{"formula": "orthorhombic Y2OSe2", "sg": "#72", "xc": "r²SCAN", "electron effective mass along [010] [m0]": 0.30, "me*[001] [m0]": 0.34, "effective mass of electrons along the crystallographic a axis [m0]": 1.0}